Computed values

BeZn2Te3 [P3m1]; LDA+U; calculated lowest direct bandgap: 1.837 eV